Formula & Symmetry & Case & Method & Theoretical energy gap [eV] \\
\hline
In₃BiTe₆ & No. 11 & 2D sheet, 1 layer & HSE06+D3(BJ) & 0.51 \\